optB88-vdW predicts that orthorhombic Na₅LiTePo₂ in Imm2 has a ΔE_mix vs. Immm Na₆TePo₂ and Immm Li₆TePo₂ of 17.23 meV/atom.